Simulation summary

Task: estimate the MS0 result for orthorhombic copper metagermanate (remark: not the ground state; doubtful: it includes the strain energy of another functional's geometry).
Answer: E_f -1.40 eV per atom

Q: What does HSE06 give for Ba2SeH2 in I4/mmm?
A: The E_f is -1.22 eV per atom.

Q: What does PBEsol give for B3P2Sb in #156?
A: The E_f is -0.03 eV per atom.

Task: estimate the PET-OMat-S+D3(BJ) (machine-learned potential) result for CdRbSbBr2Cl4 in #5.
Answer: E_f -1.38 eV per atom

Q: What does r2SCAN give for Ca3NbO4 in P2/c?
A: The E_f is -2.76 eV per atom.

Task: estimate the MS-B86bl result for Al2Ca2S5 in #46.
Answer: E_f -1.48 eV per atom

Q: What does r2SCAN give for AlZnMg in #107?
A: The E_f is -0.01 eV per atom.

Task: estimate the r2SCAN+D3(BJ) result for MoTi2S5Se in #8.
Answer: E_f -1.21 eV per atom

Q: What does PET-OMat-S (machine-learned potential) give for Na2TlBiI6 in R3?
A: The E_f is -0.95 eV per atom.

Q: What does LDA give for FeNbHf in #74 (remark: doubtful: it includes the strain energy of another functional's geometry)?
A: The E_f is -0.17 eV per atom.

Q: What does LDA give for GaFe2MoN in #123 (remark: doubtful: it includes the strain energy of another functional's geometry)?
A: The E_f is -0.44 eV per atom.

Task: estimate the PBEsol result for InCu7 in #225.
Answer: E_f 0.04 eV per atom

Task: estimate the N12 result for HfZr4Se10 in P-3m1 (remark: doubtful: it includes the strain energy of another functional's geometry).
Answer: E_f -1.25 eV per atom

Task: estimate the MACE-MPA-0 (machine-learned potential) result for Cu2La2I in #187.
Answer: E_f -0.67 eV per atom

Task: estimate the PBEsol result for Sc3AlO6 in P-3m1.
Answer: E_f -3.23 eV per atom

Task: estimate the MS0 result for Sc6Zn2O in #225.
Answer: E_f -0.83 eV per atom